Computed values

Compound	Case	Theory	Remark	⁶⁷Zn quadrupolar coupling constant C_Q [MHz]
a-In-Zn-O (cation ratio In:Zn = 1:5)	Zn atom (bonded to 3 O; to 4 O without the defect; 1.78 Å from the defect) at an O vacancy (charge 0; the missing O was bonded to 4 Zn; nearest metals Zn at 1.6 Å, Zn at 1.8 Å, Zn at 1.8 Å, Zn at 2.2 Å and Zn at 2.7 Å)	LAK on r²SCAN geometries	such values missed their lab check; a learned potential made the glass; it may ionize in a larger cell	12.9